Simulation summary

Within harmonic transition-state theory on r²SCAN+rVV10//rev-vdW-DF2, Zn(C₂H₅)₂* to Zn(C₂H₅)* + C₂H₅* conversion on an acac-precovered Ir(111) surface (3.1 acac per nm²) (1.61 nm² cell, acac: acetylacetonate) (remark: the same calculation in rev-vdW-DF2 missed its lab check on clean surfaces' barriers; it may split as it lands; the layer has a lower arrangement that the search missed; the layer rearranges into a higher form than its reference, and a lower one may exist; the search may have missed a lower arrangement of the layer; getting through the layer probably has a higher barrier; may be too fast, as any rise to the separated fragments isn't counted) is found to have a base-10 logarithm of the forward reaction rate constant in s⁻¹ at 200 °C of 9.4, a base-10 logarithm of the forward reaction rate constant in s⁻¹ at 300 °C of 9.6 and a base-10 logarithm of the forward reaction rate constant in s⁻¹ at 400 °C of 9.7.
solid Mn(C5H5)(C3F4)(CO)2 (C3F4 has SMILES FC(F)=C=C(F)F) (P-1 molecular crystal with 2 formula units in the primitive unit cell) was studied in rev-vdW-DF2 (remark: this method missed its lab check on differences between like compounds; probably too high, as the crystal has no thermal expansion or disorder), where its subl. entropy (298 K, 1 bar) equals 222 J/(mol K).